Simulation summary

Compound  Space group  Method  Result
monoclinic BaAg₂In₃  C2/m  DFT (r2SCAN)  mean Bader charge (Ba) 1.27 e; mean Bader charge (Ag) -0.60 e; mean Bader charge (In) -0.03 e
tetragonal MgTi₂W  P4/mmm  DFT (r2SCAN)  mean Bader charge (Ti) 0.69 e; mean Bader charge (W) -2.26 e
orthorhombic LaIrCuGa₅  Imm2  DFT (r2SCAN)  mean Bader charge (La) 1.54 e; mean Bader charge (Ir) -1.48 e; mean Bader charge (Cu) -0.56 e; mean Bader charge (Ga) 0.10 e
V6FeCo  Pm-3  DFT (r2SCAN)  mean Bader charge (V) 0.51 e; mean Bader charge (Fe) -1.47 e; mean Bader charge (Co) -1.61 e